First-principles data

Crystal & Space group & Case & Theory & Result \\
\hline
InSiTe3 & P-31m & +4.5% shear strain between [11-20] and [1-100] & LDA & median energy of the optical transitions 2.831 eV \\
MgBe2S3 & Cc & - & optB86b-vdW & median energy of the optical transitions 7.086 eV \\
Sc$_5$Ga$_3$N$_8$ & No. 21 & - & TASK & median energy of the optical transitions 6.696 eV \\
Mg3Al2P4 & C2/c & at 6 GPa & optB86b-vdW & median energy of the optical transitions 4.461 eV \\
BaSc$_2$Te$_4$O$_{12}$ & No. 2 & - & PBEsol & median energy of the optical transitions 6.771 eV \\
Cs$_3$SF & No. 221 & keeping the Rb$_3$SF lattice & TM & median energy of the optical transitions 7.045 eV \\
InAl$_5$P$_2$As$_4$ & No. 156 & - & HSE06+BSE & median energy of the optical transitions 4.439 eV \\
HfGeO$_4$ & No. 88 & +2.4% biaxial strain in (110), no Poisson relaxation & r²SCAN & median energy of the optical transitions 9.638 eV; energy relative to the unstrained cell 17.41 meV/atom; mean in-plane stress, positive in tension 11.32 GPa \\
CdZnTe$_2$ & No. 115 & +3% axial strain along [110] at fixed cross-section & HSE06+BSE & median energy of the optical transitions 3.813 eV \\
YScO$_3$ & No. 62 & - & LAK & median energy of the optical transitions 9.075 eV \\
Ni$_2$Se$_3$ & No. 63 & - & rev-vdW-DF2 & median energy of the optical transitions 1.482 eV \\
hexagonal LiO & No. 194 & ε_[1$\bar{1}$00] = -1.5%, uniaxial & r²SCAN & median energy of the optical transitions 10.50 eV; energy relative to the unstrained cell 1.055 meV/atom; uniaxial stress, positive in tension -2.638 GPa \\
C40 WSi$_2$ & - & ε_[0001] = +2%, uniaxial & SCAN & median energy of the optical transitions 3.614 eV; energy relative to the unstrained cell 5.611 meV/atom; uniaxial stress, positive in tension 6.530 GPa \\
NaScTe$_2$ & No. 166 & - & r²SCAN & median energy of the optical transitions 3.904 eV \\
CaHfPb$_2$O$_6$ & No. 216 & - & mBJ & median energy of the optical transitions 7.329 eV \\
WTeO$_6$ & No. 143 & - & HSE06 & median energy of the optical transitions 6.653 eV \\